First-principles data

With HSE06@PBE, we obtain for Cs2RbGe3I9 [P-3m1] (on the lattice of Cs2RbSn3I9) a theoretical E_gap of 1.52 eV.